Calculated properties

| Compound | Symmetry | Method | Volume per atom [Å3/atom] |
|---|---|---|---|
| Pd9In2Sb | P4/mmm | r2SCAN | 16.1 |
| Pd8CuTe2 | Immm | r2SCAN | 16.5 |
| Ag3SnAs7 | P21/m | r2SCAN | 23.4 |
| Zr2In | P63/mmc | r2SCAN | 22.4 |